Computed values

## SrPbTi2O6 (Amm2)
HSEsol results
net magnetization: 0.00 μB per atom

## monoclinic Ba2V3O9H (P2_1/m, #11)
r2SCAN+U results
net magnetization: 0.00 μB per atom